Computed values

O vacancy with 2 N in place of 2 O beside it near the interface of amorphous Al2O3 on β-Ga2O3(-201), 1.1 Å from interface 1 on the amorphous Al₂O₃ side
functional: r2SCAN
remark: one site in one model; one charge is only metastable; involves a charge at which two N have bonded as N2 or its anion; the defect moves or rebonds away from this site; includes a wider rearrangement of the stack; the same calculation in HSE06 missed its lab check
transition level above valence band of β-Ga2O3 (+3/+2): -0.54 eV